1. HfSeTe (space group P3m1), ultrathin sheet, 3 monolayers: PBE+D3(BJ) mean nearest-neighbour distance 2.737 Å, thickness d from the bottommost to the topmost atom 16.16 Å, average interlayer distance d 6.386 Å
2. hexagonal NiSe (space group P63/mmc), (10-10) surface, 12.7 Å film: r2SCAN meta-GGA mean nearest-neighbour distance 2.452 Å, film thickness (nucleus to nucleus) 11.52 Å, shortest interatomic distance 2.438 Å
3. FeNiB₂ (space group Pmn2₁), (010) slab, 10.4 Å slab: DFT (PBE) (remark: doubtful) mean nearest-neighbour distance 1.946 Å, film thickness (nucleus to nucleus) 9.246 Å, shortest interatomic distance 1.800 Å
4. C40 NbSi₂, (0001) slab, 10.9 Å slab: DFT (PBEsol) mean nearest-neighbour distance 2.574 Å, film thickness (nucleus to nucleus) 8.837 Å, shortest interatomic distance 2.545 Å
5. LiBe₂PbGe (space group P4/nmm), (100) slab, 7.9 Å slab: DFT (PBE) mean nearest-neighbour distance 2.397 Å, film thickness (nucleus to nucleus) 6.559 Å, shortest interatomic distance 2.154 Å
6. L10 MnGa (space group P4/mmm), (110) slab, 7.7 Å slab: DFT (PBE) mean nearest-neighbour distance 2.625 Å, film thickness (nucleus to nucleus) 6.077 Å, shortest interatomic distance 2.592 Å
7. CuZnAl₄ (space group I422), (100) slab, 9.1 Å slab: DFT (PBEsol) mean nearest-neighbour distance 2.494 Å, film thickness (nucleus to nucleus) 7.465 Å, shortest interatomic distance 2.432 Å
8. Bi₂Te₂S (space group R-3m), ultrathin sheet, 3 monolayers: PBE+D3(BJ) mean nearest-neighbour distance 3.006 Å, thickness d from the bottommost to the topmost atom 26.62 Å, average interlayer distance d 9.793 Å
9. MnBi (space group P6₃/mmc), (11-20) slab, 4.2 Å slab: DFT (PBEsol) mean nearest-neighbour distance 2.717 Å, film thickness (nucleus to nucleus) 2.844 Å, shortest interatomic distance 2.717 Å
10. pyrite-type NiS2 (space group Pa-3), (110) surface, 3.9 Å film: DFT (PBEsol) mean nearest-neighbour distance 2.103 Å, film thickness (nucleus to nucleus) 4.471 Å, shortest interatomic distance 2.088 Å
11. SnSiO₄ (space group I4₁/amd), (110) slab, 9.3 Å slab: DFT (PBE) mean nearest-neighbour distance 1.735 Å, film thickness (nucleus to nucleus) 8.950 Å, shortest interatomic distance 1.643 Å
12. Cd₃SSeTe (space group Imm2), (010) slab, 8.8 Å slab: DFT (PBE) mean nearest-neighbour distance 2.611 Å, film thickness (nucleus to nucleus) 7.199 Å, shortest interatomic distance 2.502 Å
13. Ru, (0001) slab, 8.6 Å slab: DFT (PBE) mean nearest-neighbour distance 2.598 Å, film thickness (nucleus to nucleus) 6.298 Å, shortest interatomic distance 2.598 Å
14. HfMoSi (space group Pnma), (010) surface, 3.5 Å film: DFT (PBEsol) mean nearest-neighbour distance 2.464 Å, film thickness (nucleus to nucleus) 2.079 Å, shortest interatomic distance 2.253 Å
15. CoAgCu (space group I4mm), (110) slab, 7.4 Å slab: DFT-LDA mean nearest-neighbour distance 2.409 Å, film thickness (nucleus to nucleus) 5.894 Å, shortest interatomic distance 2.306 Å
16. wurtzite GaSb (space group P63mc), (11-20) surface, 8.8 Å film: DFT (PBE) mean nearest-neighbour distance 2.663 Å, film thickness (nucleus to nucleus) 7.056 Å, shortest interatomic distance 2.645 Å